[r2SCAN] Ag2Cu3 (R-3m), (10-11) surface, 9.4 Å film: surface energy = 1.13 J/m2
[MACE-MPA-0 (machine-learned potential)] monoclinic La6PSb5(010) (No. 12), 6.8 Å thick: surface energy = 0.89 J/m2
[HISS+SOC] Sr3NBi (P63/mmc), (11-20) surface, 10.9 Å film (remark: doubtful: it includes the strain energy of another functional's geometry): surface energy = 0.70 J/m2
[PET-OMat-S (machine-learned potential)] VCr8 (I4/mmm), (110) surface, 12.0 Å film: surface energy = 3.22 J/m2
[HSE06] hexagonal Ni2SnSb(11-20) (No. 187), 7.8 Å thick (remark: doubtful: it includes the strain energy of another functional's geometry): surface energy = 1.33 J/m2
[SevenNet-0 (machine-learned potential)] trigonal Zn2InSb2(11-20) (No. 164), 8.6 Å thick: surface energy = 0.26 J/m2
[PBEsol] trigonal NiBiTe(11-20) (No. 156), 4.0 Å thick: surface energy = 0.57 J/m2
[PBEsol] monoclinic BaSF(100) (No. 12), 11.7 Å thick: surface energy = 0.66 J/m2
[LDA] Mn3Co2 (C2/c), (001) surface, 11.7 Å film (remark: doubtful: it includes the strain energy of another functional's geometry): surface energy = 4.69 J/m2
[rev-vdW-DF2] tetragonal Nb2RuSi2(100) (No. 127), 12.1 Å thick (remark: doubtful: it includes the strain energy of another functional's geometry): surface energy = 2.78 J/m2
[PET-OMat-S (machine-learned potential)] tetragonal HfVAu4(101) (No. 123), 6.4 Å thick: surface energy = 1.47 J/m2
[HSE12] rhombohedral Ti2RhC(11-20) (No. 166), 8.9 Å thick (remark: doubtful: it includes the strain energy of another functional's geometry): surface energy = 2.50 J/m2
[PET-OMAD-S (machine-learned potential)] orthorhombic Mg4La2PtCu(010) (No. 38), 6.5 Å thick: surface energy = 0.87 J/m2
[LDA] orthorhombic BiSeI(010) (No. 62), 8.5 Å thick (remark: doubtful: it includes the strain energy of another functional's geometry): surface energy = 0.37 J/m2
[LDA] Sc5GeS4 (I4/m), (110) surface, 11.7 Å film (remark: doubtful: it includes the strain energy of another functional's geometry): surface energy = 1.09 J/m2
[HSE06] monoclinic Zr2CoGa(110) (No. 11), 9.1 Å thick (remark: doubtful: it includes the strain energy of another functional's geometry): surface energy = 2.09 J/m2
[rMS-RPBEl] orthorhombic In2GaAs3(100) (No. 36), 8.2 Å thick (remark: doubtful: it includes the strain energy of another functional's geometry): surface energy = 0.36 J/m2
[LDA] orthorhombic Rb2MgHF3(100) (No. 71), 6.1 Å thick (remark: doubtful: it includes the strain energy of another functional's geometry): surface energy = 0.49 J/m2
[LDA] Sc3PTe (P21/m), (010) surface, 7.8 Å film (remark: doubtful: it includes the strain energy of another functional's geometry): surface energy = 1.49 J/m2
[HSE12s] RuCu2Al3 (P4/mmm), (101) surface, 14.2 Å film (remark: doubtful: it includes the strain energy of another functional's geometry): surface energy = 2.02 J/m2
[PBEsol] TiTaAl4 (Cmcm), (010) surface, 6.1 Å film: surface energy = 1.95 J/m2
[PBEsol] monoclinic CoS2Cl2(001) (No. 12), 13.9 Å thick: surface energy = 0.37 J/m2
[PET-MAD-S 1.6 (machine-learned potential)] tetragonal RaPo3(100) (No. 127), 8.2 Å thick: surface energy = 0.21 J/m2
[r2SCAN] Ra2CaWO6 (Fm-3m), (110) surface, 6.0 Å film: surface energy = 1.05 J/m2